Calculated properties

Task: estimate the ωB97X-D3(BJ) result for a ligand-exchange intermediate for Ir(CH3)F5(g) + Al(CH3)3(g) → Ir(CH3)2F4(g) + Al(CH3)2F(g) (quartet, whose only reacting bonds are the old Ir-F and the new Al-F).
Answer: r_Ir–F (bond cleaved in the reaction) 2.23 angstrom, Ir–F Mayer BO (bond cleaved in the reaction) 0.19, r_Al–C (bond cleaved in the reaction) 4.58 angstrom, Al–C Mayer BO (bond cleaved in the reaction) 0.00, separation of the iridium and carbon atoms between which the reaction forms a bond 4.17 angstrom and Ir–C Mayer BO (bond made in the reaction) 0.02